Calculations on the neutral Sr_i defect in Ca2Se4SrY [P2/m] (32 atoms per supercell) with mBEEF yield a near-Fermi-level density of states (DOS, window half-width ≈ 0.4 eV) of 0.324 states/eV per atom.
Calculations on the (001) surface of Au3Ag2In2 [P-1] (6.6 Å film) with r2SCAN yield a specific surface energy of 0.82 J m-2.
Calculations on the Ir_Ru defect in Ca2LaO6Ru [R-3] (sublattice concentration 1/4) with MGGAC (remark: doubtful) yield an optical reflectivity at a wavelength of 589 nm of 18.20 %, a real part of the complex refractive index at 589 nm of 2.463, a k at 589 nm of 0.225, a real part of the complex refractive index at 193 nm of 2.162 and a k at 193 nm of 0.967.
Calculations on an atomically thin sheet of Se3TeW2 [P2/m] (1-layer slab) with HSE06+D3(BJ) yield a CBM effective mass of 0.35 mₑ.
Calculations on a neutral Li vacancy in Cs2Na3LiAs2 [Pm] (32-atom cell, from the pure elements) with r2SCAN yield a formation energy of 1.24 eV.
Calculations on the LaMgPd (10-10) surface [P-62m] (13.2 Å slab) with HSE06 (remark: doubtful: it includes the strain energy of another functional's geometry) yield a specific surface energy of 1.01 J m-2.
Calculations on Ti3Te4 [C2/m] with MACE-MPA-0 (machine-learned potential) yield an atomic volume of 24.5 Å3/atom.
With r2SCAN, we obtain for Sc10Sb5As3Se2 [Pm] a near-Fermi-level density of states (DOS, window half-width ≈ 0.4 eV) of 0.301 states/eV per atom and a mixing enthalpy with respect to I4/m Sc5Sb4Se and I4/m Sc5As4Se of 24.96 meV per atom.
Calculations on the Al3Mo5 (001) surface [I4/mcm] (11.1 Å slab) with vdW-DF3-opt2 yield a near-Fermi-level density of states (DOS, window half-width ≈ 0.2 eV) of 0.724 states/eV per atom.
With HSE06, we obtain for the (100) surface of TaNb6Mo2 [C2/m] (4.9 Å film) an E_vac − E_F of 3.48 eV.
With LDA, we obtain for the Al_Ge defect (next to 1 S) in Ge2STe [Pmc21] (sublattice concentration 1/16) (remark: doubtful) a total spin magnetic moment of the cell of 0.000 Bohr magnetons and a largest on-site spin moment of 0.000 Bohr magnetons.
Calculations on a neutral H interstitial in VRh6Al [P4/mmm] (32-atom cell, from the pure elements) with r²SCAN+SOC yield a formation energy of 0.00 eV.